Computed values

Task: estimate the r²SCAN result for an O atom (bonded to 1 In and 2 Ga; 3.27 Å from the defect) at an O vacancy (charge 0; the missing O was bonded to 1 In, 1 Ga and 2 Zn; nearest metals Zn at 1.7 Å, Ga at 1.8 Å, Zn at 2.3 Å, In at 2.4 Å and Zn at 2.9 Å) in a-InGaZnO$_4$ cooled at a rate of 3 × 10¹² K/s (remark: not checked against measurements; a learned potential made the glass; with the core hole its sign may differ).
Answer: initial-state chemical shift of the O 1s binding energy from its mean in the defect-free film 0.20 eV and O 1s BE shift (initial state only, same atom, defective minus pristine) -0.02 eV

Task: estimate the B3LYP-D4/C-PCM result for the first intermediate formed when aqueous H$_3$PO$_4$ cleaves the Si-N bond of the silicon nitride model cluster Si(NHSiH$_3$)F$_2$-NHSiH$_3$ (3 further explicit waters, etchant at 1 mol/L, associative path; at this point: adduct).
Answer: interatomic distance r(Si-N) for the bond to the departing group 1.717 Å, interatomic distance between Si and O in the new bond 1.719 Å and angle θ between the newly formed bond and the bond to the leaving group (LG) 117 °

Task: estimate the HSE06 result for P on Si's site next to P on Si's site in β-Si3N4 (P63/m) (charge -1, spin 1/2, about C1 symmetry, nucleus: N with 3 Si at 1.72 to 1.74 Å, 3.04 Å from the atom with the most spin) (remark: this charge is never the stable one).
Answer: a$_{iso}$(¹⁴N) 4.56 MHz, dipolar hyperfine coupling T of ¹⁴N (A∥ = A$_{iso}$ + 2T) 1.74 MHz, ¹⁴N NQCC -2.46 MHz, η$_{EFG}$ 0.15, spin density integrated over the atom's Voronoi cell 0.042 electrons and net s-electron spin within the atom's projector augmented-wave sphere 0.002 electrons

Q: What does r²SCAN give for the fcc Rh(111) / MnP-type NiSi(010) junction (listed from the bottom up, matched at 23:5 surface cells, strained by up to 0.4%, each crystal's close-packed rows turned from the last one's by 3°) (remark: an idealized interface; a lower structure may exist)?
A: The Bader charge transfer per unit area, bottom Rh (positive when this Rh donates electrons) is -4.3 e/nm² and the Bader net charge per unit area, upper NiSi is 4.3 e/nm².

Q: What does HSE06 (partly with r2SCAN force constants) + T-matrix and Boltzmann transport give for Zr on Si's site in diamond cubic Si (Fd-3m) (neutral, Zr relaxed off the site, 1e20 defects/cm³) (remark: the same calculation in r2SCAN missed its lab check; from a small supercell, whose images affect the defect strongly)?
A: The lattice thermal conductivity at 300 K with a boundary scattering length of 20 nm is 11.6 W/mK, the lattice thermal conductivity at 300 K with a boundary scattering length of 100 nm is 19.5 W/mK and the lattice thermal conductivity at 300 K with a boundary scattering length of 1000 nm is 28.9 W/mK.

Task: estimate the rev-vdW-DF2 result for Ru(CH3C(O)CHC(CH2)O)(acac)2 adsorbed on Ru(10-11) (acac: acetylacetonate) (remark: close to its periodic image, so may depend on the cell's size).
Answer: q$_{Bader}$(ads) -1.65 e, adsorption-induced work function shift Δφ for a surface area of 1.59 nm² per adsorbate -1.56 eV and wavenumber of the stiffest harmonic adsorbate mode 3113 cm-1

Task: estimate the rev-vdW-DF2 result for an ordered monolayer of the silanetriol C6H7F9O3Si (O-H* + R-Si(OH)3 → O-Si(OH)2R* + H2O, R = 1H,1H,2H,2H-perfluorohexyl) on (101) face of α-cristobalite (SiO$_2$) bearing 4.9 single silanol groups per square nanometre (molecular coverage 2.45 nm⁻², 1 per periodic cell) (remark: this kind of calculation missed its lab check; such tilts were far too large; the silanes aren't cross-linked).
Answer: angle between the chain axis and the surface normal 46 °

Q: What does HSE06 (partly with r2SCAN force constants) + T-matrix and Boltzmann transport give for In on C's site in 4H-SiC (P63mc) (4H polytype, hexagonal (h) C site, charge -1, no free-carrier scattering, averaged over directions) (remark: the same calculation in r2SCAN missed its lab check on dopants that give free carriers; the defect's scattering is probably a little low; rough, as it's largely extrapolated to long waves; from a small supercell, whose images affect the defect strongly)?
A: The phonon heat conductivity for 1 × 10²¹ defects per cubic centimeter at 300 K is 45.4 W/mK.

Task: estimate the DD-PBE0 result for F_O in amorphous Ga-Zn oxide (Ga:Zn = 1:1) (oxygen site, original nearest neighbors: Ga 1.91 Å, Zn 1.98 Å, Zn 2.00 Å, Zn 2.02 Å) (remark: a learned potential made the glass; not checked against measurements; one site in one model).
Answer: (1+/1-) thermodynamic transition level below the conduction band edge -0.24 eV

Q: What does harmonic transition-state theory on optB88-vdW//rev-vdW-DF2 give for the surface reaction Co(PF$_3$)$_3$_ads → Co(PF$_3$)$_2$_ads + PF$_3$_ads at the Co/Si-terminated (100) surface of CoSi (remark: the same calculation in rev-vdW-DF2 missed its lab check on barriers; no saddle, as the path falls straight to the products)?
A: The decadic logarithm of the forward rate coefficient in s⁻¹ at 200 °C is 11.2, the decadic logarithm of the forward rate coefficient in s⁻¹ at 300 °C is 11.4 and the decadic logarithm of the forward rate coefficient in s⁻¹ at 400 °C is 11.6.

Task: estimate the r2SCAN+rVV10//rev-vdW-DF2 result for the surface reaction Ti(CH$_3$)(NH$_2$)Cl$_3$_ads → Ti(CH$_3$)Cl$_3$_ads + NH$_2$_ads at the N/Ti-terminated (100) surface of TiN (remark: the same calculation in rev-vdW-DF2 missed its lab check).
Answer: E$_a$ from the adsorbed reactant 1.23 eV

Task: estimate the optB88-vdW//r2SCAN+rVV10 result for the reaction MoO2Cl2 → MoOCl2* + O* at a full inhibitor layer of acetylacetone (enol) (bound by Hacac → C5H7O2* + ½ H2; 2.7 per nm²) on clean tungsten (110) surface (lateral cell area: 1.48 nm²) (remark: not checked against measurements; from a constrained structure, not a true saddle; the top may be a constrained point on the way into the layer).
Answer: transition-state level, with the zero of energy at the separated reactants -0.20 eV and inhibitor-induced shift in transition-state energy (inhibited minus uninhibited surface, each at its best site) 4.09 eV

Q: What does r2SCAN + Landauer transport give for the C-decorated Σ9 (221)[1$\bar{1}$0] symmetric tilt grain boundary in bcc Mo (solute in interstitial positions, 3.36 per nm² of boundary area) (remark: this method missed its lab check on pure metals' clean boundaries; may not be converged)?
A: The impurity-induced excess boundary resistance (resistance × area) is 0.094 fΩ m², the area-normalized resistance is 0.988 fΩ m², the R̄ is 54.2 % and the Landauer G/A is 0.5485 ×10¹⁵ S/m².

Q: What does harmonic transition-state theory on RPBE//rev-vdW-DF2 give for the reaction ScCl2* → ScCl* + Cl* on Al/Sc-terminated Al3Sc(111)?
A: The decadic logarithm of the forward rate coefficient in s⁻¹ at 200 °C is 3.0, the decadic logarithm of the forward rate coefficient in s⁻¹ at 300 °C is 4.7, the decadic logarithm of the forward rate coefficient in s⁻¹ at 400 °C is 5.9 and the log10 k$_b$ (s⁻¹ per site, unit coverages) at 300 °C is 12.5.

Task: estimate the r2SCAN ΔSCF on r2SCAN+rVV10 geometries result for a Hf atom (in C3H8HfN; bonded to N, and to 3 O of the surface) of the adsorbed product of the step O-H* + (O)2Hf(NEtMe)2* → (O)3Hf(NEtMe)* + HNEtMe (earlier: Hf(NEtMe)4 binds at O-H and loses NEtMe as HNEtMe, then the grafted group loses NEtMe as HNEtMe to another O-H) on hydroxylated m-HfO$_2$($\bar{1}$11) slab with 2.3 singly coordinated and 2.3 bridge-bonded OH groups per nm² of surface (areal coverage of 0.76 per square nanometer) (remark: not checked against measurements; the product may have lower forms; less sure for a transition metal in a compound).
Answer: Hf 4f7/2 binding energy shift relative to Hf bonded to 4 N in gas-phase Hf(NEtMe)4 0.73 eV, initial-state part of the Hf 4f7/2 shift (relative to Hf bonded to 4 N in gaseous Hf(NEtMe)4) 1.34 eV and final-state (screening) part of the Hf 4f7/2 shift (relative to Hf bonded to 4 N in gaseous Hf(NEtMe)4) -0.61 eV

Q: What does r2SCAN on HSE06 geometries give for oxygen incorporated on the nitrogen sublattice in c-BN (charge 0, spin 1/2, about Td symmetry, nucleus: B with 3 N at 1.53 Å and 1 O at 1.65 Å, with the most spin, mean of 4 alike) (remark: this charge is never the stable one; may not be the lowest state of this charge; not fully relaxed; the cell is far too small for this state)?
A: The e²qQ/h for ¹¹B is 2.16 MHz and the spin density integrated over the atom's Voronoi cell is 0.036 electrons.

Q: What does r2SCAN+rVV10//rev-vdW-DF2 give for the reaction cyclo[CH(SiCl2)CHCHCHCH]* → cyclo[CH(SiCl)CHCHCHCH]* + Cl* on Si-terminated NbSi2(10-12) (remark: the same calculation in rev-vdW-DF2 missed its lab check)?
A: The E$_a$ from the adsorbed reactant is 0.16 eV.

Task: estimate the PBE0-D3(BJ)//ωB97X-D3(BJ) result for the reactant complex of the gas-phase silylation YCl3 + Si2H6 → Y(SiH3)Cl2 + SiH3Cl (singlet) (remark: not checked against measurements).
Answer: H − H(separated reactants) at 298 K -46.0 kJ/mol

Task: estimate the PBEsol on r2SCAN+rVV10 geometries result for a free-standing (110) film of 4 cation layers cut from tetragonal (P42/nmc) ZrO2 (indexed on a 3.6 × 3.6 × 5.2 Å cell, with 2 H2O taken up on each face per 26 Å² cell) (remark: not checked against measurements; sensitive to the arrangement of H).
Answer: absolute difference in E$_{vac}$ between the top and bottom surfaces 0.01 eV

Task: estimate the r2SCAN+rVV10 result for w-GaN:B with B at 8.33% of cation sites ((0001) epitaxial film, 0% biaxial strain, alloy modeled by one Ga$_{44}$B$_4$N$_{48}$ SQS) (remark: this method missed its lab check).
Answer: ordinary component of the high-frequency dielectric tensor, E ⊥ c 5.37 and high-frequency relative permittivity ε$_∞$ along c 5.55

Task: estimate the LAK on r2SCAN geometries result for an In atom (bonded to 6 O at 2.07 to 2.31 Å) in non-crystalline In–Ga–Zn oxide with [In]:[Ga]:[Zn] = 4:1:1 (quenched sample no. 1, free of defects) (remark: such values missed their lab check, which had only other elements; a learned potential made the glass).
Answer: C_Q(¹¹⁵In) -200 MHz

Q: What does r2SCAN+rVV10//rev-vdW-DF2 give for Si$_2$H$_6$ on tetragonal MoSi$_2$(112) with Si termination (remark: the same calculation in rev-vdW-DF2 missed its lab check)?
A: The chemisorption or physisorption energy (negative if bound) is -0.38 eV and the reaction energy of formation from gaseous SiH$_4$ and gaseous H$_2$ is -0.25 eV.

Q: What does HSE06 on r2SCAN+rVV10 geometries give for Ce-substituted α-PbO$_2$-type TiO$_2$ (4 Ce_Ti per 8 f.u.) (quasi-random site occupation (one cell), zero-stress geometry) (remark: the same calculation in r2SCAN+rVV10 missed its lab check; the rutile cell is partly reconstructed; the α-PbO2-type cell is probably only metastable; the α-PbO2-type cell is partly reconstructed; these methods wrongly put other TiO2 phases below rutile; the α-PbO2-type cell's phonons weren't tested)?
A: The energy with the rutile phase taken as zero is -129.3 meV per formula unit.

Q: What does CCSD(T)//ωB97X-D3(BJ) give for the process e⁻ + MgH(NH$_2$) → MgH⁻ + NH$_2$ (DEA, gas phase) (remark: not checked against measurements)?
A: The thermochemical onset at 0 K is 2.79 eV.

Task: estimate the rev-vdW-DF2//r2SCAN+rVV10 result for initially bare Cu(111), after adsorbing 6.1 S per nm² (0.66 nm² cell) (remark: r2SCAN+rVV10 missed its lab check on level shifts).
Answer: work function 5.97 eV and change in work function from the unmodified surface 0.91 eV

Q: What does TASK give for W_Ga with added F near the a-Al$_2$O$_3$/a-InGaZnO$_4$ interface (0.5 angstroms inside the InGaZnO$_4$ (amorphous) from interface 1) (remark: one site in one model; one charge is only metastable; the glass itself may hold the carrier; includes a wider rearrangement of the stack; the same calculation in HSE06 missed its lab check)?
A: The E(+2/+1) − E$_V$, with E$_V$ of amorphous InGaZnO$_4$ is 2.72 eV.

Task: estimate the harmonic transition-state theory on rev-vdW-DF2 result for cyclo[C(CH$_3$)(NCH$_3$)N(CH$_3$)Si]* → SiC(CH$_3$)(NCH$_3$)$_2$* on Ir(111) (remark: this method missed its lab check on barriers; only an estimate, as no saddle converged; further bonds break past the saddle).
Answer: decadic logarithm of the forward rate coefficient in s⁻¹ at 200 °C -10.8, decadic logarithm of the forward rate coefficient in s⁻¹ at 300 °C -6.6 and decadic logarithm of the forward rate coefficient in s⁻¹ at 400 °C -3.6

Task: estimate the rev-vdW-DF2 result for AlFI* → AlF* + I* on the Al-terminated Al$_3$Ti(110) surface (remark: this method missed its lab check; the top lies below the separated reactants or products).
Answer: E$_a$ from the adsorbed reactant 0.23 eV

Task: estimate the transition-state theory on RPBE//r2SCAN+rVV10 result for the reaction SiH2Cl* → SiH2* + Cl* (decomposition of an adsorbed fragment; the group's Cl moves to a surface Ge atom that is three or more bonds from its site, and its Si atom bonds to a surface Ge atom that is two bonds from its site) at the two atoms of one dimer (Ge-SiH2Cl and Ge-Cl) on otherwise adsorbate-free Si(001)-(2×1) capped by one monolayer of Ge (2.36 nm² slab cell) (remark: r2SCAN+rVV10 missed its lab check on barriers; a state with two lone dangling bonds may have a lower, spin-polarized form).
Answer: lg(k/s⁻¹) at 400 °C 4.0, lg(k/s⁻¹) at 600 °C 5.8, lg(k/s⁻¹) at 800 °C 6.9 and lg(k/s⁻¹) at 1000 °C 7.7

Task: estimate the PBE0-D3(BJ)/SMD//B3LYP-D4 result for the Si–N bond-breaking reaction between HF$_2$⁻ and a cluster mimicking silicon nitride (Si(NHSiH$_3$)$_2$(NH$_2$)-NHSiH$_3$) under aqueous conditions (plus 3 explicit H2O, etchant conc. 1 M, proceeding associatively) (remark: this method missed its lab check).
Answer: relative Gibbs energy of the pre-reactive complex (25 °C, separated reactants as zero) 14.8 kJ/mol, ΔG‡(TS1) vs. separated reactants (Si–F formation, 25 °C) 39.4 kJ/mol, free-energy difference at 25 °C (first intermediate, an adduct, minus separated reactants) -23.0 kJ/mol, ΔG(TS2, 2 H transfers) vs. separated reactants at 25 °C 44.9 kJ/mol, G(INT2, adduct) − G(separated reactants) at 25 °C 45.6 kJ/mol and G(INT3, adduct) − G(separated reactants) at 25 °C 15.8 kJ/mol

Task: estimate the rev-vdW-DF2 result for decomposition of surface-bound cyclo[CH(SiH$_3$)CHCHCHCH] to surface cyclopentadienyl and surface SiH$_3$ on NiSi$_2$(111) terminated by Si (remark: not checked against measurements).
Answer: reaction energy for separately adsorbed reactants and products -0.13 eV

Q: What does B2GP-PLYP-D3(BJ)//ωB97X-D3(BJ) give for the gas-phase electron–IrBr(CO)$_2$ collision process yielding the Ir(CO)$_2$⁺ fragment ion, a neutral Br atom and 2 free electrons (remark: not checked against measurements; a ground state's spin is unsure)?
A: The thermochemical onset at 0 K is 12.02 eV.